Simulation summary

1. scandium aluminum oxide Sc$_3$AlO$_6$ (Cmc2$_1$), N-for-O substitution (site 2 of 4), site fraction 1/24: PBEsol net μ$_{spin}$ per cell 1 Bohr magnetons, maximum local spin moment 0.521 Bohr magnetons
2. CaScAu4Al2 (R-3m), neutral Ca vacancy, 32-atom cell: r2SCAN average DOS within approximately ±0.4 eV of the Fermi level 0.435 states/eV per atom